Simulation summary

Zr2Si in P31m, Sn substituting for Si (site 1 of 2), 1 in 9
functional: r²SCAN
lattice constant a: 7.417 Å
lattice constant c: 3.821 Å
mean distance from the doped site to its 9 nearest neighbours: 2.880 Å
change in volume per atom: 1.995 %

Nb$_4$V$_2$C$_3$(10$\bar{1}$0) in P31m, 4.6 Å thick film
functional: HISS
density of states within about 0.2 eV of the Fermi level: 0.626 states/eV per atom

Hf5In2 in C2/m
functional: MACE-MPA-0 (machine-learned potential)
volume: 22.2 Å³/atom

TiS2 in I41/amd, Sb substituting for Ti, 1 in 8
functional: HSE06
calculated gap between filled and empty levels: 0.000 eV

ScBiS$_2$, (010) film, thickness ≈ 7 Å, indexed as {11-20} in the underlying hexagonal cell, La substituted for the outermost Sc
functional: HSE06
remark: doubtful: the cells may differ in a second way, such as a distortion that only some of them made, so their differences needn't come from the stated change
ionization potential: 2.99 eV

LaSc$_2$Ga$_4$(100) in Immm, 8.1 Å thick film
functional: vdW-DF-C09
density of states within about 0.2 eV of the Fermi level: 0.960 states/eV per atom

FeGeOSe in Pca2$_1$, sheet, 1 ML
functional: HSE06
remark: not the ground state; doubtful: it includes the strain energy of another functional's geometry
formation energy: -0.80 eV/atom

VWAsP in Pmn2$_1$
functional: LDA
density of states within about 0.2 eV of the Fermi level: 0.587 states/eV per atom